double perovskite Cs2BiCuCl6 by r²SCAN+rVV10 → average Bader volume of Cs 36.4 Å³, average Bader volume of Bi 20.3 Å³, average Bader volume of Cu 11.7 Å³, average Bader volume of Cl 29.5 Å³
trigonal La2AgAuGe2 (P3m1, no. 156) by hybrid DFT (HSE06) → calculated Eg (with SOC) 0.00 eV